DFT results

With DFT (r2SCAN), we obtain for NbTiGeC [P-6m2, #187] a reflectance (450 nm) of 46 %, a reflectance (550 nm) of 45 %, a reflectance (633 nm) of 49 % and a reflectance (650 nm) of 50 %.

With DFT (r2SCAN), we obtain for Au<sub>2</sub>AgCu [P4/mmm, #123] a reflectance (450 nm) of 41 %, a reflectance (550 nm) of 68 %, a reflectance (633 nm) of 82 % and a reflectance (650 nm) of 85 %.

With DFT (r2SCAN), we obtain for B2 TlNd a reflectance (450 nm) of 62 %, a reflectance (550 nm) of 63 %, a reflectance (633 nm) of 62 % and a reflectance (650 nm) of 62 %.

Calculations on Au<sub>3</sub>YLa [Cmcm, #63] with DFT (r2SCAN) yield a reflectance (450 nm) of 44 %, a reflectance (550 nm) of 54 %, a reflectance (633 nm) of 62 % and a reflectance (650 nm) of 64 %.

Calculations on Al<sub>4</sub>AuPtSr<sub>2</sub> [Amm2, #38] with DFT (r2SCAN) yield a reflectance (450 nm) of 43 %, a reflectance (550 nm) of 45 %, a reflectance (633 nm) of 53 % and a reflectance (650 nm) of 55 %.

With DFT (r2SCAN), we obtain for TiInCuS<sub>3</sub> [Cmcm, #63] a reflectance (450 nm) of 35 %, a reflectance (550 nm) of 43 %, a reflectance (633 nm) of 47 % and a reflectance (650 nm) of 47 %.

With DFT (r2SCAN), we obtain for SnCuP [P-6m2, #187] a reflectance (450 nm) of 63 %, a reflectance (550 nm) of 65 %, a reflectance (633 nm) of 66 % and a reflectance (650 nm) of 66 %.

With DFT (r2SCAN), we obtain for InZnTiMg [Pmmm, #47] a reflectance (450 nm) of 44 %, a reflectance (550 nm) of 51 %, a reflectance (633 nm) of 54 % and a reflectance (650 nm) of 54 %.

Calculations on AuPd<sub>6</sub>Rh [P4/mmm, #123] with DFT (r2SCAN) yield a reflectance (450 nm) of 67 %, a reflectance (550 nm) of 69 %, a reflectance (633 nm) of 72 % and a reflectance (650 nm) of 73 %.

With DFT (r2SCAN), we obtain for Ga<sub>2</sub>RhSr<sub>6</sub> [P-62m, #189] a reflectance (450 nm) of 42 %, a reflectance (550 nm) of 54 %, a reflectance (633 nm) of 63 % and a reflectance (650 nm) of 64 %.

Calculations on CaBaGe<sub>2</sub> [Pnma, #62] with DFT (r2SCAN) yield a reflectance (450 nm) of 43 %, a reflectance (550 nm) of 43 %, a reflectance (633 nm) of 40 % and a reflectance (650 nm) of 40 %.

With DFT (r2SCAN), we obtain for Ga<sub>4</sub>Au<sub>3</sub>RhCa<sub>2</sub> [P-4m2, #115] a reflectance (450 nm) of 54 %, a reflectance (550 nm) of 66 %, a reflectance (633 nm) of 68 % and a reflectance (650 nm) of 68 %.

Calculations on AgLa<sub>6</sub>Se<sub>5</sub> [C2/m, #12] with r2SCAN+rVV10 yield a reflectance (450 nm) of 27 %, a reflectance (550 nm) of 17 %, a reflectance (633 nm) of 48 % and a reflectance (650 nm) of 53 %.

With DFT (r2SCAN), we obtain for Zn<sub>4</sub>PtNi<sub>3</sub> [Pmmm, #47] a reflectance (450 nm) of 48 %, a reflectance (550 nm) of 57 %, a reflectance (633 nm) of 61 % and a reflectance (650 nm) of 61 %.

Calculations on Nb<sub>2</sub>Lu<sub>2</sub>O<sub>7</sub> [Fd-3m, #227] with DFT (r2SCAN) yield a reflectance (450 nm) of 15 %, a reflectance (550 nm) of 16 %, a reflectance (633 nm) of 18 % and a reflectance (650 nm) of 18 %.

Calculations on GaAuV [P4/nmm, #129] with DFT (r2SCAN) yield a reflectance (450 nm) of 55 %, a reflectance (550 nm) of 54 %, a reflectance (633 nm) of 53 % and a reflectance (650 nm) of 53 %.